[a test of r2SCAN+rVV10's magnetic order (no splitting calculated)] CsMnPdF6 (P41): HSE06-calculated average altermagnetic (AM) splitting of opposite-spin bands = 0.000 eV
[a study of an altermagnet's splitting in HSE06 (with PBE+U's k-mesh correction)] MnSnF4 (No. 109): HSE06-calculated average altermagnetic (AM) splitting of opposite-spin bands = 0.068 eV
[a test of r2SCAN's magnetic order (no splitting calculated)] Cu2OF2 (No. 70): HSE06-calculated average altermagnetic (AM) splitting of opposite-spin bands = 0.000 eV
[a test of r2SCAN+U's magnetic order (no splitting calculated)] manganese(III) fluoride (MnF3) (No. 88): HSE06-calculated average altermagnetic (AM) splitting of opposite-spin bands = 0.000 eV
[a test of r2SCAN+U's magnetic order (no splitting calculated)] Ca5MnO6 (No. 12): HSE06-calculated average altermagnetic (AM) splitting of opposite-spin bands = 0.000 eV
[a test of r2SCAN+U's magnetic order (no splitting calculated)] Co2O(PO4) (No. 1): HSE06-calculated average altermagnetic (AM) splitting of opposite-spin bands = 0.000 eV
[a study of an altermagnet's splitting in HSE06 (with r2SCAN+U's k-mesh correction)] MnSnO2 (No. 9): HSE06-calculated average altermagnetic (AM) splitting of opposite-spin bands = 0.126 eV
[a test of r2SCAN+U+rVV10's magnetic order (no splitting calculated)] WCl4 (P21/c): HSE06-calculated average altermagnetic (AM) splitting of opposite-spin bands = 0.000 eV
[a study of an altermagnet's splitting in HSE06 (with r2SCAN+rVV10's k-mesh correction)] CsCrF3 (No. 9) (remark: from a coarse k-mesh): HSE06-calculated average altermagnetic (AM) splitting of opposite-spin bands = 0.039 eV
[a test of r2SCAN+U's magnetic order (no splitting calculated)] NiCo2O2F4 (No. 136): HSE06-calculated average altermagnetic (AM) splitting of opposite-spin bands = 0.000 eV
[a study of an altermagnet's splitting in HSE06 (with r2SCAN's k-mesh correction)] NaYMn2O6 (No. 155) (remark: from a coarse k-mesh): HSE06-calculated average altermagnetic (AM) splitting of opposite-spin bands = 0.031 eV
[a study of an altermagnet's splitting in HSE06 (with r2SCAN+U's k-mesh correction)] Ni2FeOF5 (No. 113) (remark: from a coarse k-mesh): HSE06-calculated average altermagnetic (AM) splitting of opposite-spin bands = 0.111 eV
[a study of an altermagnet's splitting in HSE06 (with r2SCAN+U's k-mesh correction)] Fe(HF2)F2 (No. 9) (remark: from a coarse k-mesh): HSE06-calculated average altermagnetic (AM) splitting of opposite-spin bands = 0.043 eV
[a test of r2SCAN's magnetic order (no splitting calculated)] NaRuF4 (No. 43): HSE06-calculated average altermagnetic (AM) splitting of opposite-spin bands = 0.000 eV
[a test of r2SCAN+U's magnetic order (no splitting calculated)] LiMn2O2F3 (No. 63): HSE06-calculated average altermagnetic (AM) splitting of opposite-spin bands = 0.000 eV
[a test of r2SCAN's magnetic order (no splitting calculated)] LiLaRhO4 (I4/mcm): HSE06-calculated average altermagnetic (AM) splitting of opposite-spin bands = 0.000 eV
[a test of r2SCAN+U's magnetic order (no splitting calculated)] AgNiFeF6 (No. 102): HSE06-calculated average altermagnetic (AM) splitting of opposite-spin bands = 0.000 eV
[a test of r2SCAN+U's magnetic order (no splitting calculated)] FeVO4·H2O (P-1): HSE06-calculated average altermagnetic (AM) splitting of opposite-spin bands = 0.000 eV
[a study of an altermagnet's splitting in HSE06 (with r2SCAN+U's k-mesh correction)] BeFe2SCl4 (No. 141): HSE06-calculated average altermagnetic (AM) splitting of opposite-spin bands = 0.060 eV
[a test of r2SCAN's magnetic order (no splitting calculated)] BaRuO4 (No. 9): HSE06-calculated average altermagnetic (AM) splitting of opposite-spin bands = 0.000 eV
[a study of an altermagnet's splitting in HSE06 (with r2SCAN+U's k-mesh correction)] NiTiO2F2 (I41md) (remark: from a coarse k-mesh): HSE06-calculated average altermagnetic (AM) splitting of opposite-spin bands = 0.080 eV
[a study of an altermagnet's splitting in HSE06 (with r2SCAN's k-mesh correction)] CdFe2SiN4 (No. 31) (remark: from a coarse k-mesh): HSE06-calculated average altermagnetic (AM) splitting of opposite-spin bands = 0.033 eV
[a test of r2SCAN's magnetic order (no splitting calculated)] wurtzstannite CFTS: HSE06-calculated average altermagnetic (AM) splitting of opposite-spin bands = 0.000 eV
[a study of an altermagnet's splitting in HSE06 (with r2SCAN+U's k-mesh correction)] MgMn2(BO3)2 (No. 18) (remark: from a coarse k-mesh): HSE06-calculated average altermagnetic (AM) splitting of opposite-spin bands = 0.084 eV